Calculations on RuZr<sub>2</sub>N<sub>3</sub> (space group #164) (in the TiZr<sub>2</sub>N<sub>3</sub> lattice) with GGA-PBEsol yield an average DOS within approximately ±0.2 eV of the Fermi level of 0.366 states/eV per atom.